Computed values

crystal	space group	system	theory	remark	result	experiment
barium orthostannate	I4/mmm, #139	-	GLLB-SC	-	calculated smallest direct gap 5.077 eV	-
B1 indium nitride	-	-	WC	-	formation energy 0.14 eV/atom	InN (P63mc): formation enthalpy -4.2 kcal/mol, or -0.0911 eV/atom (298 K)
ZrNiSi4	R-3m	-	PET-OMat-S (machine-learned potential)	without LO-TO splitting	highest zone-center phonon 396 cm-1	-
SnPbSi2Ge4	Fmm2	-	PET-MAD-S 1.6 (machine-learned potential)	-	volume 25.8 Å³/atom	-
RbCdGeAs<sub>2</sub>	P-1, #2	ε_[100] = -3.6%, uniaxial	HSE06@PBE	-	calculated band gap 1.25 eV	-
HfO2	P3121	-	DFT-PBEsol	-	calculated smallest direct gap 4.605 eV	HfO2 (phase not stated): smallest direct gap 5.9 eV
RuWO<sub>5</sub>	P4/mmm, #123	-	vdW-DF-C09	doubtful: it includes the strain energy of another functional's geometry	energy relative to the I4mm order 1.073 meV/atom	-
K<sub>2</sub>BiNbO<sub>6</sub>	Fm-3m, #225	cell parameters taken from K<sub>2</sub>TaNbO<sub>6</sub>	GW (G0W0 from PBEsol)	-	calculated smallest direct gap 2.184 eV	-